Task: estimate the transition-state theory on rev-vdW-DF2//r2SCAN+rVV10 result for the reaction O-GaEt2* + O3 → O-GaEt(CH2CH2-OOOH)* (oxidant's insertion; following O-H* + GaEt3 → O-GaEt2* + C2H6; the grafted Ga is bonded to one O and one OH of the surface) on alpha-cristobalite SiO₂ (101) surface, single silanol coverage 4.9 /nm² (1.63 nm² slab cell) (remark: not checked against measurements; a higher saddle may lie on the way; a lower path may exist; an electron probably moves on adsorption; its electronic state is in doubt; one determinant describes ozone poorly; the surface has already gained unpaired spins).
Answer: log10 of the rate constant in s⁻¹ from the adsorbed state at 100 °C 4.3, log10 of the rate constant in s⁻¹ from the adsorbed state at 200 °C 5.9, log10 of the rate constant in s⁻¹ from the adsorbed state at 300 °C 6.9 and log10 of the rate constant in s⁻¹ from the adsorbed state at 400 °C 7.6

Task: estimate the transition-state theory on rev-vdW-DF2//r2SCAN+rVV10 result for the reaction GeH3* → GeH2* + H* (decomposition of an adsorbed fragment; the group's H moves to a surface Ge atom that is three or more bonds from its site) at the two atoms of one dimer (Ge-GeH3 and Ge-H) on otherwise clean Ge(001)-2×1 with an in-plane strain of −1.5% (2.48 nm² slab cell) (remark: r2SCAN+rVV10 missed its lab check on barriers; a lower path may exist).
Answer: log₁₀ of the first-order rate constant for barrier crossing at 300 °C, in s⁻¹ 3.6, log₁₀ of the first-order rate constant for barrier crossing at 400 °C, in s⁻¹ 4.9 and log₁₀ of the first-order rate constant for barrier crossing at 500 °C, in s⁻¹ 5.9

Q: What does transition-state theory on HSE06-D3(BJ)//r2SCAN+rVV10 with a ωB97M-V cluster correction give for the reaction Ga(CH3)2* + H* → GaCH3* + CH4(g) (elimination from an adsorbed fragment; the group's CH3 leaves with the other site's H, and its Ga atom bonds to that site) at two bonded surface atoms (Si-Ga(CH3)2 and Si-H) on Si(110) slab with the remaining surface sites capped by H atoms (periodic cell with a 1.25 nm² cross section) (remark: not checked against measurements)?
A: The base-10 logarithm of the rate constant in s⁻¹ for crossing the activation barrier at 400 °C is -4.4, the base-10 logarithm of the rate constant in s⁻¹ for crossing the activation barrier at 600 °C is -0.4, the base-10 logarithm of the rate constant in s⁻¹ for crossing the activation barrier at 800 °C is 2.1 and the base-10 logarithm of the rate constant in s⁻¹ for crossing the activation barrier at 1000 °C is 3.8.